Computed values

A Mo atom (bonded to 2 O and 2 Cl, and to Cu of the surface) of intact adsorbed MoO2Cl2 on Cu(100) (clean surface) (coverage 0.99 × 10¹⁴ cm⁻²) was studied in RPBE ΔSCF on r²SCAN+rVV10 geometries (remark: its lab check passed, but had no case like this; its calibration, in a metal, may not carry over; at best metastable, as a reacted form is lower; less sure for a transition metal in a compound), where its Mo 3d5/2 core-level binding energy relative to EF (calibrated against one experimental peak) equals 229.51 eV. Within LAK ΔSCF on r²SCAN geometries, a Mo atom (bonded to 2 O at 2.15 to 2.25 Å and 7 Mo at 2.54 to 3.12 Å; 3.0 Å from the defect's centre; in the electrode's outer plane) at La on Mo's site (0.6 Å outside the electrode's outer plane) in a stack of amorphous Al2O3 between Mo(110) electrodes with 6.2 more O per nm² (remark: atoms' shifts narrowly missed their lab check; one small model of the interface; the stack has a lower, rebuilt form) is found to have a Mo 3d5/2 BE (vs. EF, calibrated to one measured line) of 227.95 eV and a Mo 3d core-electron binding energy (CEBE) minus its mean inside the electrode without the defect of -0.17 eV. A Mo atom (bonded to 2 O and 2 Cl) of intact adsorbed MoO2Cl2 on p(2×2) asymmetric-dimer reconstruction of clean Si(100) (coverage 0.85 × 10¹⁴ cm⁻²) was studied in PBEsol ΔSCF on r²SCAN+rVV10 geometries (remark: its lab check passed, but had no case like this; its calibration, in a metal, may not carry over; at best metastable, as a reacted form is lower; less sure, as electrons probably drifted into a level that the hole pulls down; about the mean of a spin-split line; less sure for a transition metal in a compound), where its BE(Mo 3d5/2) relative to E_vac of the surface prior to adsorption (single-line experimental calibration) equals 234.75 eV. A surface Mo atom (bonded to 10 Mo, and to 2 C and Co of the adsorbate; 0.2 Å above the adsorbate-free surface's top heavy atom) beside intact adsorbed dicobalt hexacarbonyl tert-butylacetylene on Mo(110) (clean surface) (coverage 0.65 × 10¹⁴ cm⁻²) was studied in PBEsol ΔSCF on r²SCAN+rVV10 geometries (remark: its lab check passed, but had no case like this; partly dissociated, with a bond stretched by over 18%), where its Mo 3d5/2 core-level binding energy relative to EF (calibrated against one experimental peak) equals 227.95 eV and its Mo 3d5/2 chemical shift referenced to the substrate's own Mo 3d5/2 line equals 0.05 eV.